Simulation summary

## SnInCu₂Pd₂ (space group I4mm), (100) surface, 3.8 Å thick layer
vdW-DF2 results
DOS within ~0.2 eV of E_F: 0.419 states/eV per atom

## Fe₃V₂Ta (space group P4/mmm), (110) surface, 9.9 Å thick layer
r²SCAN+rVV10 results
DOS within ~0.2 eV of E_F: 0.679 states/eV per atom